Simulation summary

Compound; Symmetry; System; Method; Result
Zr3KO2N2; P63mc; -; r²SCAN; "G-modulus 96 GPa; Young's modulus E 242 GPa"
V4Ru2Pt3 intermetallic; I4/mmm; -; r²SCAN; "G-modulus 93 GPa; Young's modulus E 248 GPa"
Cd(SH)Br; P63mc; (10-11) surface; r2SCAN+rVV10; surface energy σ 0.30 J/m^2
cesium rhodium oxide CsRh3O6; Cm; -; r²SCAN; enthalpy of formation -1.09 eV/atom
GeNb2Te4; P21/c; -; r2SCAN+rVV10; enthalpy of formation -0.55 eV/atom
tantalum iridium aluminum antimonide Ta2Ir2AlSb; I-42d; (102) face; GGA-PBEsol; electron work function 4.41 eV
Zn4Se3S; R3m; neutral vacancy on the Zn sublattice, μ_Zn at the Zn-rich limit; r²SCAN; defect formation enthalpy ΔHf 3.63 eV
silver lead fluoride Ag5PbF8; I-4; -; r²SCAN; enthalpy of formation -1.49 eV/atom
Ni2GeSi3; P4/nmm; -; r²SCAN; "G-modulus 50 GPa; Young's modulus E 136 GPa"
Zr5CdP4Te2; P-3m1; -; r²SCAN; volume per atom 21.8 Å^3/atom
Nb2Fe2CoSi; Cmcm; (021) surface; r²SCAN; surface energy σ 2.75 J/m^2
ZrTi3N4; Pm-3m; dilute Cu solute; r²SCAN; "enthalpy of solution of Cu 1.21 eV; ΔH_sol(Cu) at saturation 1.21 eV; lattice volume change per dissolved copper atom 0.8 Å³; ΔH_sol(saturation) − ΔH_sol(elemental reference) 0.00 eV"
MoW2ZrScC5; Pm; -; r²SCAN; "crystallographic density Dx 9.91 g cm⁻³; energy relative to the most stable decomposition products 21 meV/atom; E_coh per atom 7.37 eV/atom; Fermi-level density of states 0.37 per eV per atom"
MgCdSn2As4; I-4; -; r2SCAN+rVV10; net magnetization 0.00 μB/atom
potassium iridium oxide KIr3O6; P63/m; -; r²SCAN; volume per atom 16.1 Å^3/atom
In2GaAlAs4; Pc; -; r²SCAN; "crystallographic density Dx 5.11 g cm⁻³; energy relative to the most stable decomposition products 13 meV/atom; E_coh per atom 3.29 eV/atom"